DFT results

BiCa2PSr, (110)-oriented film, around 9 Å in thickness, indices relative to the ordered structure's axes, outermost Bi exchanged for As | revPBE+D3(BJ) | electron affinity χ: 3.10 eV
GeSSe3Sn (Pm, #6), two-dimensional crystal, 2-layer stack | DFT-LDA (remark: doubtful) | electron affinity χ: 5.81 eV
PbMnCl2I2 (P2/m), sheet, 2 layers | r2SCAN meta-GGA | electron affinity χ: 3.54 eV
AlAs3Ga4P2 (R3m, #160), (11-20) surface plane, 5.9 Å thick film | r2SCAN meta-GGA | electron affinity χ: 4.93 eV